Calculated properties

crystal, space group, functional, remark, net spin moment [μB per atom]
CsInMo2O8, #164, DFT (r2SCAN), -, 0.00
YNiIr2B2, #65, DFT (r2SCAN), -, 0.00
LiScRu4Sb2, R-3m, DFT (r2SCAN), -, 0.00
KGaI2, #63, r2SCAN+rVV10, -, 0.00
ScUO4, #123, DFT (r2SCAN), the magnetic order is undecided, 0.17
yttrium thiophosphate, #12, r2SCAN+rVV10, -, 0.00
YCu2, #191, DFT-PBE, -, 0.00
CaCu2O4, #141, DFT (r2SCAN), -, 0.00
LaZrSb, #129, DFT-PBE, -, 0.11
La2Ir2Al, #64, DFT (r2SCAN), -, 0.00
Gd2Os2I, #187, DFT (r2SCAN), the magnetic order is undecided, 3.02
CsAs4O6I, #191, vdW-DF3-opt2, -, 0.00